* a-InGaZnO4 at a low density of 5.53 g/cm³, O atom (bonded to 2 In and 2 Zn; 3.41 Å from the defect) at interstitial H (charge +1; as a hydroxyl; nearest metals In at 2.6 Å, In at 2.7 Å, Zn at 2.8 Å, Zn at 3.0 Å and In at 3.1 Å): r²SCAN (remark: not checked against measurements; a learned potential made the glass; without the cell's charged background, about 0.2 eV higher per unit of positive charge; with the core hole its sign may differ) initial-state O 1s binding energy relative to the average for oxygen in the defect-free film 0.47 eV, initial-state chemical shift of the O 1s XPS binding energy from the same atom's defect-free value 0.24 eV